Calculated properties

compound	space group	system	theory	remark	result
Cs2SiH6	Fm-3m	-	M08-SO	-	calculated band gap 5.08 eV
Co3Pt2	P-3m1	-0.75% biaxial strain in the (0001) plane	PBEsol+SOC	-	magnetic moment 1.07 μB/atom
Au6In5	C2/m	-1.5% uniaxial strain along [100]	SevenNet-l3i5 (machine-learned potential)	doubtful: it relaxed to a cell whose proportions differ from the given one's by over 8%	energy relative to the unstrained cell 0.327 meV/atom; uniaxial stress, positive in tension -0.292 GPa
CuSnSb	F-43m	-	PET-OMAD-S (machine-learned potential)	-	shear modulus (Hill average) 8.09 GPa; Young's modulus (Hill average) 23.39 GPa; elastic constant C11 112.0 GPa; elastic constant C12 52.44 GPa; elastic constant C44 1.94 GPa; Poisson's ratio (Hill average) 0.446
Fe3CoPt4Ni4	Pmm2	-	EAM (force field)	without LO-TO splitting	highest zone-center phonon 270 cm-1
Mg3HgAu2	P4/mmm	-	r²SCAN	-	volume 18.4 Å³/atom
SnVS3Se	Pm	-	rVV10	without LO-TO splitting	highest zone-center phonon 314 cm-1
Hg3SeTe2	I-4m2	at 4 GPa	r²SCAN	-	volume 31.1 Å³/atom
Na2SnCl4	Cmmm	on the lattice of Na2SnBr4	PBEsol	-	mean distance to the nearest neighbour 2.878 Å; mean distance from the Cl site to its first shell of neighbours 2.943 Å
Ni2AgSn	Ama2	at 2 GPa	HSE06	-	calculated band gap 0.00 eV
Zn2SSe	Cm	Cm order with 61% unlike pairs	PBEsol	-	formation energy -0.74 eV/atom
Cr2MoVN4	P-6m2	P-6m2 order with 9% unlike pairs	r²SCAN	-	volume 8.7 Å³/atom